Calculated properties

monoclinic Mo₄S₃Se₃Te₂ in #6, neutral vacancy on the Se sublattice (VSe) (site 2 of 3), pure-element reservoirs, 24-atom supercell by MACE-MPA-0+D3(BJ) (machine-learned potential) => formation energy 3.00 eV
SnSi4C5 in R3m, Ga substituting for Si (site 2 of 4), 1 in 12 by DFT (PBE) (remark: doubtful) => net spin moment of the cell 0.249 μB, largest spin moment on one atom 0.036 μB
tetragonal CuIn₂Te₄ in #82 by PBE+D3(BJ) (remark: doubtful) => density of states within about 0.4 eV of the Fermi level 0.442 states/eV per atom
monoclinic In₆Al₂P₆SbAs in #8 by DFT (PBEsol) => formation energy -0.26 eV/atom
trigonal WMoSTe₃ in #156, Bi atom occupying a Te lattice site (BiTe) (site 1 of 3), 1/12 substitution by DFT (PBE) (remark: doubtful: it includes the strain energy of another functional's geometry) => substitution energy 1.32 eV
monoclinic ordered W₀.₅Mo₀.₅Te₂ in #8 by DFT-LDA (remark: doubtful) => electron effective mass 0.46 m_e
orthorhombic ordered Ge₀.₅Si₀.₅O₂(1 1 0) surface in #20, 10.1 Å thin film by DFT (PBE) => theoretical band gap 3.84 eV
L12 TaIr3 in Pm-3m, neutral C interstitial, 32-atom cell, Ir-rich by revTPSS (remark: doubtful: it includes the strain energy of another functional's geometry) => formation energy 1.99 eV